When an O atom (neighbours Zn at 2.00 Å (which has 4 O), Zn at 2.05 Å (4 O), In at 2.11 Å (6 O), In at 2.15 Å (5 O)) in underdense amorphous InGaZnO₄ of density 4.75 g/cm³ (non-defective cell, melt-quench realization 6, spectrum broadened by 1 eV, photon energies calibrated using the experimental ZnO peak) is calculated with LAK with a full core hole on r²SCAN geometries (remark: such values missed their lab check; a learned potential made the glass), the onset of the O K-edge absorption (where the cross-section reaches 0.25 Mb) is 531.73 eV, the centroid of the O K-edge absorption (over 528 to 548 eV) is 538.50 eV, the peak energy of the O K-edge absorption (1st of 3 peaks) is 533.8 eV, the peak energy of the O K-edge absorption (2nd of 3 peaks) is 537.5 eV and the peak energy of the O K-edge absorption (3rd of 3 peaks) is 541.1 eV. We ran LAK with a full core hole on r²SCAN geometries on an O atom (neighbours Ga at 1.86 Å (which has 4 O), In at 2.02 Å (4 O), In at 2.34 Å (5 O); 1.7 Å from the defect) at an O vacancy (charge +2; the missing O was bonded to 2 In and 1 Ga; nearest metals In at 1.6 Å, Ga at 2.6 Å, In at 2.6 Å, Ga at 3.1 Å and Ga at 3.6 Å) in amorphous In-Ga oxide (In:Ga = 1:2) (1 eV broadening, energy scale calibrated to ZnO's measured peak) (remark: such values missed their lab check; a learned potential made the glass; includes a lasting rearrangement of the glass) and found that its onset of the O K-edge absorption (where the cross-section reaches 0.25 Mb) is 530.90 eV, its centroid of the O K-edge absorption (over 528 to 548 eV) is 538.31 eV, its peak energy of the O K-edge absorption (1st of 2 peaks) is 532.2 eV and its peak energy of the O K-edge absorption (2nd of 2 peaks) is 541.4 eV. We ran r²SCAN with half a core hole on an O atom (neighbours Zn at 1.93 Å (which has 4 O), In at 2.12 Å (6 O), In at 2.15 Å (6 O), Zn at 2.16 Å (5 O)) in amorphous In-Zn oxide (In:Zn = 5:1) (defect-free, quenched sample 7, 1 eV broadening, energy scale calibrated to ZnO's measured peak) (remark: such values missed their lab check; a learned potential made the glass) and found that its onset of the O K-edge absorption (where the cross-section reaches 0.25 Mb) is 531.65 eV, its centroid of the O K-edge absorption (over 528 to 548 eV) is 538.71 eV, its peak energy of the O K-edge absorption (1st of 3 peaks) is 533.4 eV, its peak energy of the O K-edge absorption (2nd of 3 peaks) is 534.7 eV and its peak energy of the O K-edge absorption (3rd of 3 peaks) is 539.4 eV. We ran r²SCAN with half a core hole on an O atom (neighbours Ga at 1.83 Å (which has 5 O), Zn at 1.84 Å (4 O), Zn at 1.97 Å (4 O)) in amorphous oxide of Ga and Zn in the atomic ratio 2:1 (defect-free melt-quenched model 8, after rearrangement to a lower-energy configuration, 1 eV broadening, energies calibrated against the measured peak of ZnO) (remark: such values missed their lab check; a learned potential made the glass) and found that its onset of the O K-edge absorption (where the cross-section reaches 0.25 Mb) is 532.07 eV, its centroid of the O K-edge absorption (over 528 to 548 eV) is 539.31 eV, its peak energy of the O K-edge absorption (1st of 2 peaks) is 536.2 eV and its peak energy of the O K-edge absorption (2nd of 2 peaks) is 544.9 eV. When an O atom (neighbours Ga at 1.84 Å (which has 4 O), Ga at 1.86 Å (4 O), In at 2.15 Å (5 O)) in amorphous In-Ga oxide (In:Ga = 1:5) (defect-free, quenched sample 6, 1 eV broadening, energy scale calibrated to ZnO's measured peak) is calculated with LAK with a full core hole on r²SCAN geometries (remark: such values missed their lab check; a learned potential made the glass), the onset of the O K-edge absorption (where the cross-section reaches 0.25 Mb) is 532.71 eV, the centroid of the O K-edge absorption (over 528 to 548 eV) is 538.38 eV, the peak energy of the O K-edge absorption (1st of 2 peaks) is 534.2 eV and the peak energy of the O K-edge absorption (2nd of 2 peaks) is 536.0 eV.